DFT results

Mg2TiIr5B2 (P4/mbm) | DFT-r2SCAN | formation energy: -0.7 eV per atom
Ti5GaSb2 (I4/mcm) | DFT-r2SCAN | formation energy: -0.6 eV per atom
LiZr2N3 (Immm) | DFT-r2SCAN | formation energy: -1.7 eV per atom
AgMoO2(AsO4) (Pnma) | DFT-r2SCAN | formation energy: -1.5 eV per atom